Calculated properties

bare Rh(111) slab, recoil ejection of Rh from the surface, kick along the outward normal to the Rh atom, which has 9 Rh-Rh bonds to the surface and is outermost, 0.75 nm² cell at 0 K, one trajectory after a recoil of 7.48 eV
functional: r2SCAN molecular dynamics
E_⊥(Rh) at t = 145.73 fs: 0.87 eV
E_⊥(Rh) at t = 187.73 fs: 0.57 eV
E_⊥(Rh) at t = 241.73 fs: 0.42 eV